| crystal | case | theory | remark | result |
|---|---|---|---|---|
| organosilicate glass (SiCOH) with CH2 as a quarter of its bridges (modelled as Si32C16O48H32) | reaction Si-C + H2 → Si-H + H-C of one molecule with one Si-C bond, at one 1.87 Å bond picked for a low product, with the attacked Si bonded to 2 O and 2 C, and the leaving C to 2 H and 2 Si at angles of 107°, 111° and 116° to the bond | PBE0-D3(BJ) on r2SCAN+rVV10 geometries | the glass is a bond-switching model | calculated gamma-point energy gap of the simulation cell before exposure to the molecule 7.13 eV; calculated Γ–Γ gap of the periodic cell at the reactant-complex geometry 7.21 eV; calculated gamma-point energy gap of the simulation cell at the TS geometry 6.36 eV; calculated band gap E_g of the simulation cell (Γ point, product) 7.31 eV |
| phosphosilicate glass with one P to eight Si (modelled as Si32P4O74) | reaction Si-O + HBr → Si-Br + H-O of one molecule with one Si-O bond, at one 1.63 Å bond picked for a low transition state, with the attacked Si bonded to 4 O, and the leaving O to 2 Si at an angle of 126° to the bond | PBE0-D3(BJ) on r2SCAN+rVV10 geometries | the glass is a bond-switching model; the attacked bond doesn't fully break | calculated gamma-point energy gap of the simulation cell at the TS geometry 6.21 eV; calculated band gap E_g of the simulation cell (Γ point, product) 6.97 eV |
| hydrogenated amorphous silicon carbonitride (SiCN:H) with 39% H (modelled as Si36N22C28H54) | reaction Si-N + H2 → Si-H + H-N of one molecule with one Si-N bond, at one 1.79 Å bond picked for a low transition state, with the attacked Si bonded to 1 N and 3 C, and the leaving N to 3 Si at angles of 106° and 115° to the bond | PBE0-D3(BJ) on r2SCAN+rVV10 geometries | the glass is a bond-switching model; the highest of 2 saddles | calculated gamma-point energy gap of the simulation cell at the TS geometry 5.02 eV |
| amorphous hydrogenated silicon carbide (a-SiC:H) containing 42 at.% hydrogen (Si40C44H60 model) | reaction Si-Si + HCl → Si-Cl + H-Si of one molecule with one Si-Si bond, at one 2.49 Å bond picked for a low product, with the attacked Si bonded to 1 H, 2 C and 1 Si, and the leaving Si to 3 C and 1 Si at angles of 98°, 107° and 135° to the bond | r2SCAN+rVV10 | the glass is a bond-switching model | calculated gamma-point energy gap of the simulation cell before exposure to the molecule 3.07 eV; calculated Γ–Γ gap of the periodic cell at the reactant-complex geometry 3.07 eV; calculated band gap E_g of the simulation cell (Γ point, product) 3.20 eV |
| non-crystalline AlN | reaction Al-N + HF → Al-F + H-N of one molecule with one Al-N bond, at one 1.86 Å bond picked for a low product, with the attacked Al bonded to 4 N, and the leaving N to 4 Al at angles of 94°, 101° and 139° to the bond | PBE0-D3(BJ) on r2SCAN+rVV10 geometries | a learned potential made the glass; the molecule falls apart with no barrier; the attacked bond doesn't fully break | calculated band gap E_g of the simulation cell (Γ point, product) 4.63 eV |
| non-crystalline Al2O3 | reaction Al-O + HCl → Al-Cl + H-O of one molecule with one Al-O bond, at one 1.83 Å bond picked as typical, with the attacked Al bonded to 5 O, and the leaving O to 3 Al at angles of 98° and 107° to the bond | r2SCAN+rVV10 | a learned potential made the glass | calculated gamma-point energy gap of the simulation cell before exposure to the molecule 4.36 eV |
| FSG (SiOF) with 7 at.% F (modeled as Si36F8O68) | reaction Si-O + HCl → Si-Cl + H-O of one molecule with one Si-O bond, at one 1.59 Å bond picked as typical, with the attacked Si bonded to 1 F and 3 O, and the leaving O to 2 Si at an angle of 153° to the bond | PBE0-D3(BJ) on r2SCAN+rVV10 geometries | the glass is a bond-switching model; the attacked bond doesn't fully break | calculated gamma-point energy gap of the simulation cell at the TS geometry 7.04 eV; calculated band gap E_g of the simulation cell (Γ point, product) 7.56 eV |
| amorphous porous organosilicate (SiCOH) with a 2:3 molar ratio of methyl groups to silicon (Si27C18O45H54 structural model) | reaction Si-O + HF → Si-F + H-O of one molecule with one Si-O bond, at one 1.62 Å bond picked as typical, with the attacked Si bonded to 3 O and 1 C, and the leaving O to 2 Si at an angle of 141° to the bond | PBE0-D3(BJ) on r2SCAN+rVV10 geometries | the glass is a bond-switching model | calculated gamma-point energy gap of the simulation cell before exposure to the molecule 7.82 eV; calculated Γ–Γ gap of the periodic cell at the reactant-complex geometry 7.92 eV; calculated gamma-point energy gap of the simulation cell at the TS geometry 7.59 eV; calculated band gap E_g of the simulation cell (Γ point, product) 7.70 eV |
| SiN:H (amorphous, H content 20 at.%, model Si44N62H26) | reaction Si-N + HF → Si-F + H-N of one molecule with one Si-N bond, at one 1.76 Å bond picked as typical, with the attacked Si bonded to 4 N, and the leaving N to 1 H and 2 Si at angles of 103° and 121° to the bond | PBE0-D3(BJ) on r2SCAN+rVV10 geometries | the glass is a bond-switching model; the attacked bond doesn't fully break | calculated gamma-point energy gap of the simulation cell at the TS geometry 6.07 eV; calculated band gap E_g of the simulation cell (Γ point, product) 5.92 eV |
| non-crystalline Si2N2O | reaction Si-O + HCl → Si-Cl + H-O of one molecule with one Si-O bond, at one 1.63 Å bond picked as typical, with the attacked Si bonded to 2 O and 2 N, and the leaving O to 2 Si at an angle of 135° to the bond | PBE0-D3(BJ) on r2SCAN+rVV10 geometries | a learned potential made the glass | calculated gamma-point energy gap of the simulation cell before exposure to the molecule 5.38 eV |
| non-crystalline HfO2 | reaction Hf-O + NH3 → Hf-NH2 + H-O of one molecule with one Hf-O bond, at one 3.55 Å bond picked for a low transition state, with the attacked Hf bonded to 6 O, and the leaving O to 3 Hf at angles of 85°, 95° and 126° to the bond | PBE0-D3(BJ) on r2SCAN+rVV10 geometries | a learned potential made the glass | calculated gamma-point energy gap of the simulation cell before exposure to the molecule 6.45 eV; calculated Γ–Γ gap of the periodic cell at the reactant-complex geometry 6.45 eV |
| amorphous Al2SiO5 | reaction Al-O + H2O → Al-OH + H-O of one molecule with one Al-O bond, at one 1.8 Å bond picked as typical, with the attacked Al bonded to 4 O, and the leaving O to 3 Al at angles of 123° and 127° to the bond | PBE0-D3(BJ) on r2SCAN+rVV10 geometries | a learned potential made the glass; the attacked bond doesn't fully break | calculated gamma-point energy gap of the simulation cell at the TS geometry 6.50 eV; calculated band gap E_g of the simulation cell (Γ point, product) 6.47 eV |
| amorphous SiO2 with one OH group to six Si (modelled as Si36O75H6) | reaction Si-OH + H2O → Si-OH + H2O of one molecule with one Si-OH bond, at one 1.62 Å bond picked for a low transition state, with the attacked Si bonded to 4 O, and the leaving O to 1 H and 1 Si at an angle of 114° to the bond | PBE0-D3(BJ) on r2SCAN+rVV10 geometries | the glass is a bond-switching model; the highest of 2 saddles | calculated gamma-point energy gap of the simulation cell at the TS geometry 7.71 eV |
| non-crystalline InGaZnO4 | reaction Zn-O + HF → Zn-F + H-O of one molecule with one Zn-O bond, at one 2.08 Å bond picked as typical, with the attacked Zn bonded to 5 O, and the leaving O to 3 Zn and 1 In at angles of 86°, 110° and 116° to the bond | PBE0-D3(BJ) on r2SCAN+rVV10 geometries | a learned potential made the glass; the molecule falls apart with no barrier | calculated band gap E_g of the simulation cell (Γ point, product) 3.38 eV |
| non-crystalline In2O3 | reaction In-O + HF → In-F + H-O of one molecule with one In-O bond, at one 2.08 Å bond picked for a low transition state, with the attacked In bonded to 5 O, and the leaving O to 3 In at angles of 118° and 119° to the bond | PBE0-D3(BJ) on r2SCAN+rVV10 geometries | a learned potential made the glass | calculated gamma-point energy gap of the simulation cell before exposure to the molecule 2.79 eV |